At the HSE06 level, a (001) film of KCl (about 12 Å thick, with Na for the outermost K) shows a valence band maximum below the vacuum level of 7.74 eV.